First-principles data

methylated a-SiO₂ representing SiOCH, with surface densities of 2.8 nm⁻² for Si-CH₃ and 1.4 nm⁻² for OH, tetrakis(dimethylamido)hafnium adsorbed on a full inhibitor layer of (dimethylamino)trimethylsilane (bound by SiMe3(NMe2) + H* → SiC3H9* + C2H7N; 0.7 per nm²), in-plane cell area 1.45 nm², pressure of the gas 10 Pa
functional: transition-state theory on r²SCAN+rVV10
remark: not checked against measurements; one patch of a glass that a learned potential made; the slab may have a lower form; with estimated vibrations
log10 θ_mol,eq (fractional, non-reactive) at 250 °C: -7.8

bare tungsten(110), AlCl3 adsorbed on a full inhibitor layer of (dimethylamino)trimethylsilane (bound by SiMe3(NMe2) → SiC5H14N* + ½ H2; 2.0 per nm²), less one molecule per cell,, in-plane cell area 1.48 nm², pressure of the gas 10 Pa
functional: transition-state theory on rev-vdW-DF2//r²SCAN+rVV10
remark: not checked against measurements; with estimated vibrations
log10 θ_mol,eq (fractional, non-reactive) at 250 °C: 0.0

amorphous Si₃N₄ with surface densities of 4.3 NH₂ and 4.3 NH per nm², (3-aminopropyl)triethoxysilane adsorbed, in-plane cell area 1.16 nm², pressure of the gas 10 Pa
functional: transition-state theory on rev-vdW-DF2//r²SCAN+rVV10
remark: not checked against measurements; crowded by its periodic images; one patch of a glass that a learned potential made; the slab has a lower form
log10 θ_mol,eq (fractional, non-reactive) at 250 °C: -5.6